PBEsol predicts that a (100)-oriented slab of In2AuPd2 (about 11 Å thick (on the ordered crystal's own axes), with Sn for the outermost In) has a work function of 4.57 eV.

r2SCAN+D3(BJ)-ATM gives a neutral magnesium monovacancy (site 2 of 3) in ordered Mg0.375Cd0.625Te (space group #6) (32-atom cell, from the pure elements) (remark: doubtful: it includes the strain energy of another functional's geometry) a defect formation energy of 4.14 eV.

PBEsol predicts that an iron dopant on a rhodium site in CuRhV6 (space group #200) (1 in 4) has a DOS within ~0.4 eV of E_F of 1.029 states/eV per atom.

LDA predicts that CdSc2 (space group #69) has a DOS within ~0.4 eV of E_F of 1.351 states/eV per atom.

PBEsol gives the (100) surface of Ga4NAs2Sb (space group #121) (8.3 Å film) (remark: doubtful: the cells may differ in a second way, such as a distortion that only some of them made, so their differences needn't come from the stated change) an E_surf of 1.05 J/m^2.

MACE-MPA-0 (machine-learned potential) gives Ti6HfSc (space group #38) a bulk modulus K of 111 GPa.

HSEsol predicts that the (0001) surface of Sn2Se3 (space group R-3c) (9.7 Å film) (remark: doubtful: this k-mesh is coarse for a metal) has a work function of 4.83 eV.

r2SCAN gives Ga3V (space group #139) a heat of formation of -0.19 eV per atom.